Within MACE-MPA-0 (machine-learned potential), BaZrPd$_2$Sb$_2$ (#164) ((0001) plane strained biaxially by +3%, remaining dimensions unchanged) is found to have a strain energy of 20.75 meV atom⁻¹ and an average in-plane stress (tensile positive) of 4.036 GPa.
Within GFN1-xTB (tight binding), WPd$_8$ (#139) (strained +1.2% in shear between [100] and [001]) is found to have a strain energy of 0.409 meV atom⁻¹ and a shear stress of 0.689 GPa.
TaNbN (#8) ((001) plane strained biaxially by +1.5%, remaining dimensions unchanged) was studied in PET-OMAD-S (machine-learned potential), where its strain energy equals 9.658 meV atom⁻¹ and its average in-plane stress (tensile positive) equals 7.599 GPa.
Within r2SCAN, CuInSi$_2$O$_6$ (#146) (-0.5% (0001) biaxial strain) is found to have a strain energy of 0.832 meV atom⁻¹ and an average in-plane stress (tensile positive) of -2.330 GPa.
Within r2SCAN, polar orthorhombic hafnium dioxide (#29) (strained +1.12% in shear between [010] and [001]) is found to have a strain energy of 0.425 meV atom⁻¹ and a shear stress of 1.090 GPa.
Within SevenNet-0 (machine-learned potential), Co2Ga3 (P-3m1) (+1% uniaxial strain along [0001]) is found to have a strain energy of 0.804 meV atom⁻¹ and a uniaxial stress (tension positive) of 1.840 GPa.
Within PET-OMAD-S (machine-learned potential), In$_3$B$_2$As$_5$ (#44) ((100) plane strained biaxially by +3%, remaining dimensions unchanged) is found to have a strain energy of 20.80 meV atom⁻¹ and an average in-plane stress (tensile positive) of 4.849 GPa.
Within PBEsol, Sn$_3$Ge$_{12}$Pb (#156) (uniaxial strain ∥ [11$\bar{2}$0]: +0.5%) is found to have a strain energy of 0.118 meV atom⁻¹ and a uniaxial stress (tension positive) of 0.370 GPa.
Within EAM (force field), Ti$_7$Mo$_6$ (#166) (-0.75% (0001) biaxial strain) is found to have a strain energy of 1.374 meV atom⁻¹ and an average in-plane stress (tensile positive) of -1.668 GPa.
Within PBEsol, Pt$_4$Ag$_3$Sn (#139) (+1.2% (110) biaxial strain) is found to have a strain energy of 3.719 meV atom⁻¹ and an average in-plane stress (tensile positive) of 3.058 GPa.
C$_2$N$_2$S$_2$Se (#62) ((001) plane strained biaxially by +3.6%, remaining dimensions unchanged) was studied in MACE-MPA-0+D3(BJ) (machine-learned potential), where its strain energy equals 5.963 meV atom⁻¹ and its average in-plane stress (tensile positive) equals 1.131 GPa.
TiTaCo$_2$Al$_4$ (#25) ((010) plane strained biaxially by +1.5%, remaining dimensions unchanged) was studied in PET-OMat-S (machine-learned potential), where its strain energy equals 6.103 meV atom⁻¹ and its average in-plane stress (tensile positive) equals 4.359 GPa.